Calculated properties

Hf3S4Se2 in P-3m1, neutral S vacancy (site 2 of 2), 36-atom cell
functional: PBE+D3(BJ)
remark: doubtful: the moment doesn't fit the electron count, so bands are partly filled on this k-mesh
net spin magnetisation per cell: 1.224 Bohr magnetons
largest local magnetic moment (spin contribution): 0.159 Bohr magnetons

Ni (nickel), (111) face, film 6.0 angstroms in thickness
functional: AM05
magnetic moment per atom: 0.7 Bohr magnetons per atom

Li7TaO6 in R3, N substituting for O (6-fold site), 8.33% N
functional: GGA-PBE
calculated largest spacing between adjacent energy levels near the Fermi level: 2.825 eV
calculated occupied-unoccupied gap: 0.520 eV

δ-WN in P-6m2, (11-20) surface, 8.6 Å film
functional: PET-OMAD-S (machine-learned potential)
surface formation energy: 1.9 J/m^2